Calculated properties

Q: What does ωB97X-D3(BJ) give for the vapor-phase ligand metathesis of Ti(CH3)Cl3 with Al(C2H5)3 giving Ti(C2H5)Cl3 and Al(C2H5)2(CH3)?
A: The ΔS of reaction at 1 bar and 298 K is 20.4 J/(mol K) and the vibrational zero-point term in ΔrH is -0.3 kJ mol⁻¹.

Q: What does ωB97X-D3(BJ) give for the gas-phase proton-transfer reaction ScHCl2 + H2 → ScH2Cl + HCl?
A: The ΔS of reaction at 1 bar and 298 K is 21.6 J/(mol K) and the vibrational zero-point term in ΔrH is 0.5 kJ mol⁻¹.

Q: What does ωB97X-D3(BJ) give for the gas-phase abstraction Ti(N(CH3)2)2Cl2 + Cl → Ti(CH3NCH2)(N(CH3)2)Cl2 + HCl?
A: The ΔS of reaction at 1 bar and 298 K is 30.5 J/(mol K) and the vibrational zero-point term in ΔrH is -13.3 kJ mol⁻¹.

Q: What does ωB97X-D3(BJ) give for the gas-phase reaction Hf(MeCp)2(CH3)2 + SiH(NH2)3 → HfH(MeCp)2(CH3) + Si(CH3)(NH2)3 (second reactant: a molecular model of a hydride on nitride; surface modeled: silicon nitride)?
A: The ΔS of reaction at 1 bar and 298 K is 15.2 J/(mol K) and the vibrational zero-point term in ΔrH is -2.2 kJ mol⁻¹.